Computed values

formula; system; theory; remark; additional s electron count in the atom's sphere compared with its defect-free value
amorphous InGaZnO4 (cooled at 270 K/ps); "In atom (with a share of the trapped electrons; neighbours O at 2.13 and 2.27 Å; H at 2.34 Å; nearest metal Zn at 2.58 Å; 2.34 Å from the defect) at an O vacancy holding one H (charge -1; as H on metal; the missing O was bonded to 2 In and 2 Zn; nearest metals Zn at 1.7 Å, Zn at 1.9 Å, In at 2.7 Å, In at 2.7 Å and Ga at 3.2 Å)"; r²SCAN; "a learned potential made the glass; metals trap two of the electrons, and in HSE06 such forms are almost never as stable as charge +1; includes a lasting rearrangement of the glass"; 0.35